Calculated properties

DFT-PBE run on Au3AgAs4O12 [C2] finished: maximum zone-centre phonon frequency ω_max of the modelled cell = 899.0 1/cm
PET-MAD-S 1.6 (machine-learned potential) run on Ir2MoWO10 [Cm] finished: maximum zone-centre phonon frequency ω_max of the modelled cell = 921.9 1/cm, ΔE_mix vs. Amm2 IrMoO5 and Amm2 IrWO5 = -0.622 meV atom⁻¹
DFT-PBE run on Cu2CdZnF8 [I422] finished: maximum zone-centre phonon frequency ω_max of the modelled cell = 477.6 1/cm, largest on-site spin moment = 0.706 Bohr magnetons
GFN1-xTB (tight binding) run on In4As3P [P-43m] finished: maximum zone-centre phonon frequency ω_max of the modelled cell = 319.6 1/cm, ΔE_mix vs. F-43m InP and F-43m InAs = -18.68 meV atom⁻¹
rSCAN run on zincblende GaP [F-43m] finished: maximum zone-centre phonon frequency ω_max of the modelled cell = 375.5 1/cm
WC run on TlGaTeSe [Ima2] finished: maximum zone-centre phonon frequency ω_max of the modelled cell = 253.0 1/cm
GFN1-xTB (tight binding) run on SnGe2Si3C6 [P-62m] finished: maximum zone-centre phonon frequency ω_max of the modelled cell = 1021 1/cm
DFT-PBEsol run on TaNb3P4 [C2] finished: maximum zone-centre phonon frequency ω_max of the modelled cell = 410.1 1/cm, ΔE_mix vs. I41md NbP and I41md TaP = -1.102 meV atom⁻¹